DFT results

gas-phase dissociative electron attachment e⁻ + Si(NH2)(NMe2) → Si(NMe2) + NH2⁻; r2SCAN-D4//ωB97X-D3(BJ) (remark: not checked against measurements); thermochemical threshold at 0 K 3.44 eV
dissociative electron capture by gaseous Ni(CO)(N2) to form the Ni(CO)⁻ anion and neutral N2; CCSD(T)//ωB97X-D3(BJ) (remark: not checked against measurements; some of this molecule's thresholds have a large triples correction); thermochemical threshold at 0 K 0.47 eV
gas-phase dissociative electron attachment e⁻ + InH2(hmds) → InH2⁻ + hmds, hmds: bis(trimethylsilyl)amido; ωB97M-V//ωB97X-D3(BJ) (remark: not checked against measurements); thermochemical threshold at 0 K 2.17 eV
dissociative electron capture by gaseous CF3CF2CH3 to form the CH3CF2⁻ anion and neutral CF3, parent molecule: 1,1,1,2,2-pentafluoropropane; r2SCAN-D4//ωB97X-D3(BJ) (remark: not checked against measurements); thermochemical threshold at 0 K 3.24 eV
gas-phase electron-impact dissociative ionization InF3 + e⁻ → F⁺ + InF2 + 2e⁻; PBE0-D3(BJ)//ωB97X-D3(BJ) (remark: not checked against measurements); thermochemical threshold at 0 K 21.61 eV
gas-phase dissociative electron attachment e⁻ + Mo(EtCp) → Mo + EtCp⁻; r2SCAN-D4//ωB97X-D3(BJ) (remark: not checked against measurements); thermochemical threshold at 0 K 0.42 eV
gas-phase dissociative ionization e⁻ + GaH3(NMe3) → GaH2(NMe3)⁺ + H + 2 e⁻; ωB97M-V//ωB97X-D3(BJ) (remark: not checked against measurements); thermochemical threshold at 0 K 8.85 eV
gas-phase dissociative ionization e⁻ + Ru(CO)4(thf) → Ru(CO)4⁺ + THF + 2 e⁻, thf: tetrahydrofuran; r2SCAN-D4//ωB97X-D3(BJ) (remark: not checked against measurements); thermochemical threshold at 0 K 8.42 eV
gas-phase ion-pair formation e⁻ + ZnMe(dmp) → Zn(dmp)⁺ + CH3⁻ + e⁻, dmp: 3-dimethylaminopropyl; r2SCAN-D4//ωB97X-D3(BJ) (remark: not checked against measurements); thermochemical threshold at 0 K 8.82 eV
the gas-phase dissociative electron attachment e⁻ + SnMe3(dmp) → SnMe3⁻ + dmp, dmp: 3-dimethylaminopropyl; ωB97M-V//ωB97X-D3(BJ) (remark: not checked against measurements); thermochemical threshold at 0 K 1.39 eV
the gas-phase ion-pair formation e⁻ + C2HF → C2H⁺ + F⁻ + e⁻, parent molecule: fluoroacetylene; B2GP-PLYP-D3(BJ)//ωB97X-D3(BJ) (remark: not checked against measurements); thermochemical threshold at 0 K 13.75 eV
dissociative ionization of gaseous SiF3(OH) by electron impact to give SiF3 + OH⁺ + 2 e⁻; ωB97M-V//ωB97X-D3(BJ) (remark: not checked against measurements); thermochemical threshold at 0 K 18.94 eV